Calculated properties

In<sub>2</sub>Ga<sub>3</sub>Sn [C2/c] by r2SCAN => principal component of the electric field gradient at the indium site 2.88 ×10²¹ V/m², In quadrupolar asymmetry parameter η<sub>Q</sub> 0.56, absolute value of eQV_zz/h at the indium nucleus 53.8 MHz, highest nuclear quadrupole resonance frequency of indium 8.73 MHz, principal component of the electric field gradient at the tin site 5.13 ×10²¹ V/m², Sn quadrupolar asymmetry parameter η<sub>Q</sub> 0.53
Ni<sub>5</sub>SnP [P4/mmm] by r2SCAN => principal component of the electric field gradient at the tin site 0.15 ×10²¹ V/m², Sn quadrupolar asymmetry parameter η<sub>Q</sub> 0.00, principal component of the electric field gradient at the phosphorus site 1.77 ×10²¹ V/m², P quadrupolar asymmetry parameter η<sub>Q</sub> 0.00
Fr<sub>3</sub>CmSb<sub>2</sub>O<sub>6</sub> [P-3m1] by HSE06 => calculated minimum direct band gap 3.73 eV, calculated band gap with SOC 3.29 eV
BiInS<sub>2</sub> [C2/c] by r²SCAN+rVV10 => real relative permittivity (n² − k²) at 633 nm 5.7, absorptive part ε<sub>2</sub> of the complex permittivity for 633 nm light 3.3
Hf<sub>2</sub>Ir<sub>5</sub>GaB<sub>2</sub> [P4/mbm] by r2SCAN => unscreened plasma energy of the conduction electrons 4.46 eV, minimum unscreened ħω_p over polarizations 2.00 eV, lowest plasmon energy ħω_pl 22.14 eV, solar-weighted absorptance of an optically thick sample 47 %, T<sub>vis</sub> of a 10 nm film 27 %, spectral extent of optical hyperbolicity 0.45 eV
C<sub>13</sub>H<sub>10</sub>BrN<sub>3</sub>O<sub>3</sub> [P-1] by r²SCAN+rVV10 => conduction-band density-of-states effective mass 6.4 m0, N<sub>c</sub> at 300 K 4.1e+20 cm^-3, energy of the next conduction band above the lowest one 0.08 eV, valence-band hole effective mass 2.0 m0, density of states effective mass of holes 2.6 m0, effective density of states at the valence band edge at 300 K 1.1e+20 cm^-3
Ag<sub>6</sub>Si [P4/mmm] by r2SCAN => ΔE<sub>f</sub> 0.1 eV per atom
LaMgBi<sub>2</sub> [P4/nmm] by r²SCAN+rVV10 => occupied Bi 6p band center relative to the Fermi level -2.95 eV
TlCdIBr<sub>2</sub> [P2<sub>1</sub>/m] by r²SCAN+rVV10 => ΔE<sub>f</sub> -0.9 eV per atom
Cu4Ge3SiO12 [Pmm2] by r²SCAN+rVV10 => shortest Si–O distance 1.62 angstrom, shortest Ge–O distance 1.74 angstrom, shortest Cu–O distance 1.92 angstrom
Sr<sub>2</sub>Zn<sub>3</sub>In [Cm] by r2SCAN => C44 26.7 GPa, C55 19.9 GPa, C66 23.5 GPa, C15 2.9 GPa, C25 8.1 GPa, C35 -1.0 GPa
Fe5Pt4 [I4/mmm] by r2SCAN => volume dependence of the magnetic moment, ∂ln m/∂ln V 0.39, bulk modulus of elasticity 207 GPa
CsEuCr<sub>2</sub>O<sub>8</sub> [P-3m1] by r2SCAN => Cs 5p orbital occupancy per atom 6.0, occupied Cs 5p band center relative to the valence band maximum -5.83 eV, Eu 5d orbital occupancy per atom 1.1, occupied Eu 5d band center relative to the valence band maximum -2.93 eV, Eu 4f orbital occupancy per atom 6.2, occupied Eu 4f band center relative to the valence band maximum -0.79 eV
NbPd6Ag [P4/mmm] by r2SCAN => V/N 15 Å³ per atom
GaHfSe [P4/nmm] by r2SCAN => interband contribution to ε<sub>2</sub> at 3 eV 9.5, interband contribution to ε<sub>2</sub> at 5 eV 12
VFePdPt [I-4m2] by r2SCAN => magnitude of the V spin magnetic moment with spin-orbit coupling 1.87 μB, magnitude of the Fe spin magnetic moment with spin-orbit coupling 3.11 μB, magnitude of the Pt spin magnetic moment with spin-orbit coupling 0.23 μB, net μ<sub>spin</sub> (SOC) 1.21 μB per formula unit